First-principles data

Compound & Case & Method & Remark & Result \\
\hline
thermal ALD of NiSi on Ni/Si-terminated NiSi(111) from Ni(iPr-dad)2, then SiCl4, then H2 & doses: 10 Pa for 2 s then 100 Pa for 10 s then 100 Pa for 10 s, with 5 s purges, iPr-dad: 1,4-diisopropyl-1,4-diazabutadiene & a mean-field microkinetic model on optB88-vdW//rev-vdW-DF2 (worse than guessing on published processes) & this model missed its lab check; growth from the precursor alone may be false; the model has no sink for the precursor's carbon, so any that stays limits growth; no growth of NiSi, with solid C favoured; that may be false, as this functional puts deposition too far uphill; not yet steady & net number of Ni atoms deposited per unit area per cycle at 300 °C 0.030 atoms/nm²; net number of Si atoms deposited per unit area per cycle at 300 °C 0.0055 atoms/nm² \\
thermal ALD of NiSi2 on Si-terminated NiSi2(111) from Ni(dmap)2, then SiH3CH3 & doses: 10 Pa for 2 s then 100 Pa for 10 s, with 5 s purges, dmap: 1-dimethylamino-2-propoxide & a mean-field microkinetic model on RPBE//rev-vdW-DF2 (worse than guessing on published processes) & this model missed its lab check; growth from the precursor alone may be false; the model has no sink for the precursor's carbon, so any that stays limits growth; saturation is unsure, as dense layers rebuild the surface; no growth of NiSi2; that may be false, as this functional puts deposition too far uphill & net number of Ni atoms deposited per unit area per cycle at 400 °C 0.00 atoms/nm²; net number of Si atoms deposited per unit area per cycle at 400 °C 0.00 atoms/nm² \\
thermal ALD of Ni2Si on Ni-terminated δ-Ni2Si(100) (axes b < a < c) from Ni(iPr-amd)2, then SiH3Cl & doses: 10 Pa for 2 s then 100 Pa for 10 s, with 5 s purges, iPr-amd: N,N'-diisopropylacetamidinate & a mean-field microkinetic model on r²SCAN+rVV10//rev-vdW-DF2 (worse than guessing on published processes) & this model missed its lab check; growth from the precursor alone may be false; the model has no sink for the precursor's carbon, so any that stays limits growth; saturation is unsure, as dense layers rebuild the surface; unlimited, CVD-like growth from an endless supply of gas, off the film's composition, with solid C favoured; the precursor alone deposits more if its residues can form a compound & net number of Ni atoms deposited per unit area per cycle at 300 °C 2.5 atoms/nm²; net number of Si atoms deposited per unit area per cycle at 300 °C 5.0 atoms/nm²; net number of Ni atoms deposited per unit area per cycle at 400 °C 18 atoms/nm²; net number of Si atoms deposited per unit area per cycle at 400 °C 36 atoms/nm² \\